Calculated properties

amorphous InGaZnO4 (cooled at 3 K/ps), Ga atom (bonded to 4 O; 2.97 Å from the defect) at an O vacancy holding one H (charge +1; as H on metal; the missing O was bonded to 2 In and 1 Zn; nearest metals Zn at 2.1 Å, In at 2.1 Å, In at 2.1 Å, Ga at 3.0 Å and Zn at 3.5 Å) | DFT-r2SCAN (remark: not checked against measurements; a learned potential made the glass; without the cell's charged background, about 0.2 eV higher per unit of positive charge; with the core hole its sign may differ) | Ga 1s BE shift (initial state only) vs. mean Ga BE of the defect-free film 0.47 eV | Ga 1s binding energy shift in the initial-state approximation, relative to the same atom without the defect 0.26 eV
otherwise clean (10-10)-oriented GaN surface, reaction NH3(g) + H* → NH2* + H2(g) (exchange with a surface group; the molecule's H atom bonds to the surface group's H atom, and the rest of the molecule stays on the surface) at a surface Ga atom, 1.32 nm² simulation cell | r²SCAN+rVV10 (remark: not checked against measurements) | E_ads before reaction (negative = bound) -1.73 eV | E(separated products) − E(separated reactants) -0.26 eV | energy of reaction from isolated reactants to adsorbed products, before any product desorbs -0.41 eV | desorption energy of the gas-phase product 0.15 eV
amorphous In-Ga-Zn oxide (In:Ga:Zn = 2:1:1), O atom (bonded to 3 In; 3.53 Å from the defect) at an O vacancy holding two H (charge 0; as two H on metals; the missing O was bonded to 3 In and 1 Zn; nearest metals In at 2.0 Å, In at 2.2 Å, In at 2.3 Å, Zn at 3.1 Å and Ga at 3.6 Å) | DFT-r2SCAN (remark: not checked against measurements; a learned potential made the glass; with the core hole its sign may differ) | O 1s BE shift (initial state only) vs. mean O BE of the defect-free film -0.22 eV | O 1s binding energy shift in the initial-state approximation, relative to the same atom without the defect 0.11 eV
low quartz (SiO2), Cr substitutional on Si, charge -1, spin 3/2, about C2 symmetry, nucleus: Si with 4 O at 1.58 to 1.63 Å, 3.16 Å from the atom with the most spin, mean of 2 alike | DFT-HSE06 (remark: the isotropic part lacks core polarization) | eigenvalue of A(²⁹Si) closest to zero -6.04 MHz | intermediate-magnitude principal value of the ²⁹Si hyperfine tensor -6.78 MHz | largest-magnitude principal value of the ²⁹Si hyperfine tensor -9.02 MHz